First-principles data

When MgZn5O6 (space group R3) is calculated with optB88-vdW, the hole mass (harmonic mean over directions) is 0.604 m_e.

We ran Stillinger-Weber (force field) on CdZnSeTe (space group R3m) (remark: without LO-TO splitting) and found that its highest zone-center phonon frequency is 297 cm⁻¹.

We ran RPBE on PdPt3Ni4Si8 (space group Pm) (at 10 GPa) and found that its density of states within about 0.4 eV of the Fermi level is 0.266 states/eV per atom.

We ran PET-OMAD-S (machine-learned potential) on ordered Ta0.5Nb0.5As (space group R-3m) and found that its lowest optical phonon at the zone centre (negative if imaginary) is -156.4 cm⁻¹.